Computed values

Ga vacancy-H complex in the near-interface region of Al₂O₃ on (0001) GaN, 3.4 Å into the GaN from interface 1, the Ga face, (0001), of GaN against Al2O3 | HSE (remark: one site in one model; not checked against measurements) | binding energy (positive if bound) relative to interstitial H 5.1 Å into the GaN (Fermi level at the CBM of GaN) 2.93 eV